{"compound": "orthorhombic FrTlMnF5", "space_group": "Pmmm", "method": "r²SCAN", "energy of formation [eV per atom]": -2.72}
{"compound": "trigonal BaIrPtO6", "space_group": "P312", "method": "r²SCAN", "energy of formation [eV per atom]": -1.31}
{"compound": "Fe8Co4SiGe3", "space_group": "P-43m", "method": "SevenNet-l3i5 (machine-learned potential)", "energy of formation [eV per atom]": -0.24}
{"compound": "In2Hf2O7", "space_group": "C2/m", "method": "r²SCAN", "energy of formation [eV per atom]": -2.81}
{"compound": "rhombohedral Nb2Co3Cu", "space_group": "R-3m", "method": "LDA", "remark": "doubtful: it includes the strain energy of another functional's geometry", "energy of formation [eV per atom]": -0.11}
{"compound": "trigonal AgHf2N3", "space_group": "P-3m1", "method": "GGA-PBEsol", "energy of formation [eV per atom]": -1.20}
{"compound": "tetragonal Mg3Cu4Sn", "space_group": "I4/mmm", "method": "PBEsol+D3(BJ)", "remark": "doubtful: it includes the strain energy of another functional's geometry", "energy of formation [eV per atom]": -0.10}
{"compound": "orthorhombic Pt2NiGe", "space_group": "Fmmm", "method": "RPA@r2SCAN", "energy of formation [eV per atom]": -0.33}
{"compound": "PbHgS2", "space_group": "P4/mmm", "method": "HSE", "remark": "doubtful: it includes the strain energy of another functional's geometry", "energy of formation [eV per atom]": 0.11}
{"compound": "hexagonal GdCuIn", "space_group": "P-62m", "method": "r²SCAN", "remark": "doubtful: it includes the strain energy of another functional's geometry", "energy of formation [eV per atom]": -0.44}
{"compound": "orthorhombic CaCu2O3", "space_group": "Cmmm", "method": "BLYP", "remark": "doubtful: it includes the strain energy of another functional's geometry", "energy of formation [eV per atom]": -1.43}
{"compound": "rhombohedral V4WC4N", "space_group": "R-3m", "method": "mBEEF", "energy of formation [eV per atom]": -0.43}
{"compound": "trigonal La3Sb2Te", "space_group": "P-3m1", "method": "AM05", "remark": "doubtful: it includes the strain energy of another functional's geometry", "energy of formation [eV per atom]": -1.38}
{"compound": "monoclinic Li2ZnSnS4", "space_group": "Pc", "method": "MACE-MPA-0 (machine-learned potential)", "energy of formation [eV per atom]": -0.91}
{"compound": "tetragonal TaCu2Al", "space_group": "P4/mmm", "method": "HSE", "energy of formation [eV per atom]": -0.09}
{"compound": "monoclinic C4O6", "space_group": "P2_1/c", "method": "HSE06+D3(BJ)", "remark": "doubtful: it includes the strain energy of another functional's geometry", "energy of formation [eV per atom]": -0.72}